Simulation summary

| Crystal | Symmetry | Theory | Remark | Result |
|---|---|---|---|---|
| rhombohedral Al₃RhS₆ | R3̄, No. 148 | r²SCAN | - | directional harmonic mean hole mass ⟨1/m_h*⟩⁻¹ 2.374 mₑ |
| tetragonal LaSb₂O₄I | P4/mmm, No. 123 | r²SCAN | - | directional harmonic mean hole mass ⟨1/m_h*⟩⁻¹ 0.593 mₑ |
| GeSnS3Se | Pm | MS0 | - | directional harmonic mean hole mass ⟨1/m_h*⟩⁻¹ 0.589 mₑ |
| orthorhombic HfLiNO | Pmmn, No. 59 | SCAN | doubtful | directional harmonic mean hole mass ⟨1/m_h*⟩⁻¹ 0.415 mₑ |
| trigonal Sn₃ZrS₄Se₄ | P3m1, No. 156 | r²SCAN | doubtful | directional harmonic mean hole mass ⟨1/m_h*⟩⁻¹ 0.585 mₑ |
| monoclinic ZnBa₂O₂Br₂ | C2/m, No. 12 | GGA-PBEsol | doubtful | directional harmonic mean hole mass ⟨1/m_h*⟩⁻¹ 2.616 mₑ |
| trigonal ZnCa₂O₃ | P3̄m1, No. 164 | AK13 | - | directional harmonic mean hole mass ⟨1/m_h*⟩⁻¹ 1.050 mₑ |
| Cs3KPt2H4 | P-4m2 | GGA-PBEsol | - | directional harmonic mean hole mass ⟨1/m_h*⟩⁻¹ 3.819 mₑ; second-order elastic constant C11 31.70 GPa; second-order elastic constant C12 12.37 GPa; second-order elastic constant C13 7.24 GPa; second-order elastic constant C33 16.92 GPa |
| orthorhombic Br₄ICl₃ | Imm2, No. 44 | rVV10 | doubtful | directional harmonic mean hole mass ⟨1/m_h*⟩⁻¹ 1.625 mₑ |
| trigonal ScLiCs₂Cl₆ | P3̄m1, No. 164 | GGA-PBEsol | - | directional harmonic mean hole mass ⟨1/m_h*⟩⁻¹ 1.937 mₑ; Voigt–Reuss–Hill shear modulus 6.71 GPa; VRH Young's modulus 17.48 GPa; second-order elastic constant C11 28.32 GPa; second-order elastic constant C12 9.69 GPa |
| monoclinic ScInGe₂O₇ | C2, No. 5 | r2SCAN+rVV10 | - | directional harmonic mean hole mass ⟨1/m_h*⟩⁻¹ 1.517 mₑ |
| Ba4P2ClBr | P2/m | r²SCAN | doubtful | directional harmonic mean hole mass ⟨1/m_h*⟩⁻¹ 1.680 mₑ |